## clean AlN(10-10) slab, surface N atom (bonded to 3 Al, and to C of the adsorbate; level with the adsorbate-free surface's top heavy atom; one of 2 alike) beside reacted hexafluoroacetylacetone (enol) (split into C5H2F5O2 (on Al and N) and F (on Al)), coverage 1.08 per nm²
r2SCAN ΔSCF on r2SCAN+rVV10 geometries results
remark: its lab check passed, but had no case like this; other products may be lower
EB(N 1s) (adsorbate-free surface E_vac = 0, calibrated to one experimental line): 402.57 eV
N 1s core-level shift with respect to the substrate line: 1.46 eV
N 1s core-level shift excluding final-state screening, relative to the same line of the substrate: 1.02 eV
final-state component of the N 1s CLS (referenced to the substrate line): 0.44 eV